{"formula": "B2 YAu", "sg": "Pm-3m", "xc": "RPBE", "density of states within about 0.2 eV of the Fermi energy [states/eV per atom]": 0.603, "Fermi-surface average of vF [10⁵ m/s]": 5.996, "polarization-averaged intraband plasma energy [eV]": 5.123, "direction-averaged ρλ [10⁻¹⁶ Ω m²]": 12.75}
{"formula": "vanadium zirconium nitride (VZr2N3)", "sg": "I4/mmm", "xc": "LDA", "remark": "not the ground state", "density of states within about 0.2 eV of the Fermi energy [states/eV per atom]": 0.565, "maximum local spin moment [μB]": 0.000}
{"formula": "hexagonal close-packed Os", "case": "+0.8% biaxial strain in the (0001) plane", "xc": "PBEsol", "density of states within about 0.2 eV of the Fermi energy [states/eV per atom]": 0.596, "Fermi-surface average of vF [10⁵ m/s]": 7.897, "polarization-averaged intraband plasma energy [eV]": 8.443, "ab-plane unscreened plasma frequency [eV]": 7.897, "Drude plasma energy ħω_p along the c axis [eV]": 9.441, "direction-averaged ρλ [10⁻¹⁶ Ω m²]": 5.575}
{"formula": "GaAl2AsN4", "sg": "I-42m", "xc": "LDA", "density of states within about 0.2 eV of the Fermi energy [states/eV per atom]": 0.111}
{"formula": "W7Ti", "sg": "Pm-3", "xc": "PBEsol", "remark": "doubtful", "density of states within about 0.2 eV of the Fermi energy [states/eV per atom]": 0.746}
{"formula": "PdTe2", "sg": "P-3m1", "case": "-3% uniaxial strain along [11-20]", "xc": "LDA", "density of states within about 0.2 eV of the Fermi energy [states/eV per atom]": 0.481, "Fermi-surface average of vF [10⁵ m/s]": 6.794}
{"formula": "nickel cobalt silicide (NiCoSi2)", "sg": "P4/mmm", "xc": "PBEsol", "density of states within about 0.2 eV of the Fermi energy [states/eV per atom]": 0.522, "Fermi-surface average of vF [10⁵ m/s]": 3.976, "polarization-averaged intraband plasma energy [eV]": 5.410, "ab-plane unscreened plasma frequency [eV]": 5.555, "Drude plasma energy ħω_p along the c axis [eV]": 5.109, "direction-averaged ρλ [10⁻¹⁶ Ω m²]": 8.903}
{"formula": "AlB2-type HfB2", "sg": "P6/mmm", "xc": "LDA", "density of states within about 0.2 eV of the Fermi energy [states/eV per atom]": 0.101}